Simulation summary

## Co2IrGd2Ge5 (Ima2, orthorhombic)
PBE+U results
largest single-site spin moment (m_max): 6.900 μB

## VLi5O4 (Pmn21, orthorhombic)
DFT (r2SCAN) results
largest single-site spin moment (m_max): 1.760 μB

## CrLi3Rb2O4 (Ibam, orthorhombic)
DFT (r2SCAN) results
largest single-site spin moment (m_max): 2.730 μB

## GaFeMn2O5 (P63/mmc, hexagonal)
DFT (r2SCAN) results
largest single-site spin moment (m_max): 4.400 μB

## Mn2Ni5P7 (Cmc21)
DFT-PBE results
largest single-site spin moment (m_max): 0.350 μB

## NiCoBr4, two-dimensional structure
hybrid DFT (HSE06) results
largest single-site spin moment (m_max): 2.626 μB

## SbFeO3 (R3c, rhombohedral), +0.5% biaxial strain in the (0001) plane
DFT-PBEsol results
largest single-site spin moment (m_max): 3.453 μB
E_strained − E_unstrained: 0.425 meV atom⁻¹
average in-plane stress (σxx + σyy)/2 (tensile > 0): 1.200 GPa

## Sn2VS6 (P-3m1, trigonal), at 1 GPa
HSEsol results
largest single-site spin moment (m_max): 1.201 μB

## CdMnTe2 (R3m, rhombohedral), spins ferromagnetic
mBJ results
largest single-site spin moment (m_max): 4.379 μB

## Ni3K2CsF9 (R-3m, rhombohedral)
PBE+U results
largest single-site spin moment (m_max): 1.830 μB

## NiNaNO4 (Pnma, orthorhombic)
PBE+U results
largest single-site spin moment (m_max): 1.770 μB

## TiFe5O8 (R-3m, rhombohedral)
DFT-PBE results
remark: not the ground state
largest single-site spin moment (m_max): 3.806 μB

## MnCdS2 (C2/m, monoclinic), +1% biaxial strain in the (001) plane
DFT-PBE results
largest single-site spin moment (m_max): 4.249 μB
E_strained − E_unstrained: 1.427 meV atom⁻¹
average in-plane stress (σxx + σyy)/2 (tensile > 0): 1.262 GPa

## Ni3Mn (P4/mmm, tetragonal)
DFT (r2SCAN) results
largest single-site spin moment (m_max): 3.438 μB
measured: Ni3Mn (Pm-3m): ordered moment = 3.18 μB (powder, for Mn, ordered, W = 0.905, neutron diffraction)

## VS2O6 (P21/c)
PBE+U results
largest single-site spin moment (m_max): 1.060 μB

## Ni9Fe3CrTa3 (P-6m2, hexagonal)
DFT-PBE results
largest single-site spin moment (m_max): 2.490 μB